Simulation summary

At the transition-state theory on rev-vdW-DF2//r²SCAN+rVV10 level, Ge2H6 adsorbed on dried amorphous SiO2, with strained, exposed Si and 1.4 free OH per nm² (1.45 nm² cell) (remark: not checked against measurements; one patch of a glass that a learned potential made; the slab has a lower form) shows a Arrhenius activation energy of molecular desorption (250 °C) of 0.36 eV, a log10 of the rate constant of molecular desorption in s⁻¹ (150 °C) of 11.7, a log10 of the rate constant of molecular desorption in s⁻¹ (250 °C) of 12.5 and a log10 of the rate constant of molecular desorption in s⁻¹ (350 °C) of 13.0.

According to transition-state theory on r²SCAN+rVV10, MoO2Br2 adsorbed on bare TiN(100) surface (cell footprint 1.16 nm²) (remark: not checked against measurements) has a Arrhenius activation energy of molecular desorption (250 °C) of 4.77 eV, a log10 of the prefactor of molecular desorption in s⁻¹ (250 °C) of 18.7, a log10 of the rate constant of molecular desorption in s⁻¹ (150 °C) of -38.1, a log10 of the rate constant of molecular desorption in s⁻¹ (250 °C) of -27.2, a log10 of the rate constant of molecular desorption in s⁻¹ (350 °C) of -19.9 and a log10 of the rate constant of molecular desorption in s⁻¹ (450 °C) of -14.6.

At the transition-state theory on r²SCAN+rVV10 level, bis(ethylcyclopentadienyl)ruthenium adsorbed on a full inhibitor layer of trimethoxy(propyl)silane (bound by Si(nPr)(OMe)3 + H* → SiC5H13O2* + CH4O; 2.5 per nm²) on amorphous HfO₂ surface bearing 6.7 OH groups per nm² (cell footprint 1.19 nm²) (remark: not checked against measurements; one patch of a glass that a learned potential made; with estimated vibrations) shows a Arrhenius activation energy of molecular desorption (250 °C) of 0.63 eV, a log10 of the prefactor of molecular desorption in s⁻¹ (250 °C) of 18.2, a log10 of the rate constant of molecular desorption in s⁻¹ (150 °C) of 10.7, a log10 of the rate constant of molecular desorption in s⁻¹ (250 °C) of 12.1 and a log10 of the rate constant of molecular desorption in s⁻¹ (350 °C) of 13.1.

At the transition-state theory on r²SCAN+rVV10 level, tetrakis(dimethylamido)molybdenum adsorbed on a full inhibitor layer of acetylacetone (enol) (bound by Hacac → C5H7O2* + ½ H2; 3.3 per nm²), less one molecule per cell, on bare molybdenum(110) (cell footprint 1.54 nm²) (remark: not checked against measurements; with estimated vibrations) shows a Arrhenius activation energy of molecular desorption (250 °C) of 0.81 eV, a log10 of the prefactor of molecular desorption in s⁻¹ (250 °C) of 18.6, a log10 of the rate constant of molecular desorption in s⁻¹ (150 °C) of 9.0, a log10 of the rate constant of molecular desorption in s⁻¹ (250 °C) of 10.9 and a log10 of the rate constant of molecular desorption in s⁻¹ (350 °C) of 12.1.

According to transition-state theory on rev-vdW-DF2//r²SCAN+rVV10, bis(ethylbenzene)molybdenum adsorbed on amorphous Al₂O₃ surface bearing 7.2 OH groups per nm² (cell footprint 2.22 nm²) (remark: not checked against measurements; one patch of a glass that a learned potential made; the slab has a lower form) has a Arrhenius activation energy of molecular desorption (250 °C) of 0.84 eV, a log10 of the rate constant of molecular desorption in s⁻¹ (150 °C) of 8.1, a log10 of the rate constant of molecular desorption in s⁻¹ (250 °C) of 10.0, a log10 of the rate constant of molecular desorption in s⁻¹ (350 °C) of 11.3 and a log10 of the rate constant of molecular desorption in s⁻¹ (450 °C) of 12.2.

At the transition-state theory on rev-vdW-DF2//r²SCAN+rVV10 level, bis(ethylcyclopentadienyl)ruthenium adsorbed on a full inhibitor layer of hexafluoroacetylacetone (enol) (bound by Hhfac + NH2* → C5HO2F6* + NH3; 1.7 per nm²), less one molecule per cell, on amorphous Si₃N₄ with 4.3 NH₂ and 4.3 NH per 100 Å² of surface (cell footprint 1.16 nm²) (remark: not checked against measurements; one patch of a glass that a learned potential made; the slab has a lower form; with estimated vibrations) shows a Arrhenius activation energy of molecular desorption (250 °C) of 0.97 eV, a log10 of the rate constant of molecular desorption in s⁻¹ (150 °C) of 6.7, a log10 of the rate constant of molecular desorption in s⁻¹ (250 °C) of 8.9 and a log10 of the rate constant of molecular desorption in s⁻¹ (350 °C) of 10.4.

According to transition-state theory on optB88-vdW//r²SCAN+rVV10, tetrakis(tert-butoxo)hafnium adsorbed on a full inhibitor layer of trimethoxy(propyl)silane (bound by Si(nPr)(OMe)3 → SiC5H13O2* + CH2O* + ½ H2; 2.0 per nm²) on bare tungsten(110) (cell footprint 1.48 nm²) (remark: not checked against measurements; with estimated vibrations) has a Arrhenius activation energy of molecular desorption (250 °C) of 1.30 eV, a log10 of the rate constant of molecular desorption in s⁻¹ (150 °C) of 5.3, a log10 of the rate constant of molecular desorption in s⁻¹ (250 °C) of 8.3 and a log10 of the rate constant of molecular desorption in s⁻¹ (350 °C) of 10.3.

At the transition-state theory on optB88-vdW//r²SCAN+rVV10 level, RuO4 adsorbed on a full inhibitor layer of methanethiol (bound by MeSH → CH3S* + ½ H2; 6.3 per nm²), less one molecule per cell, on bare ruthenium(0001) (cell footprint 1.57 nm²) (remark: not checked against measurements; the inhibitors move aside, over an unknown barrier; with estimated vibrations) shows a Arrhenius activation energy of molecular desorption (250 °C) of 3.14 eV, a log10 of the rate constant of molecular desorption in s⁻¹ (150 °C) of -19.6, a log10 of the rate constant of molecular desorption in s⁻¹ (250 °C) of -12.5 and a log10 of the rate constant of molecular desorption in s⁻¹ (350 °C) of -7.7.